Within LDA, the orthorhombic tungsten diphosphide (010) surface (5.6 Å thin film) is found to have a density of states within about 0.2 eV of the Fermi energy of 0.825 states/eV per atom.
monoclinic zirconium(IV) oxide (P21/c) was studied in LDA (remark: doubtful: it includes the strain energy of another functional's geometry), where its E_form equals -3.93 eV/atom. As measured, ZrO2 (P21/c) has a formation enthalpy of -3.7915 eV/atom (α, 298 K).
The (010) surface of NaBiS2 (Fdd2) (5.8 Å film) was studied in PBEsol, where its ionisation energy equals 4.97 eV.
The neutral Fe_Al defect in L21 AlFe2Cr (pure-element reservoirs, 32-atom supercell) was studied in PBEsol (remark: doubtful), where its energy of formation equals 1.22 eV.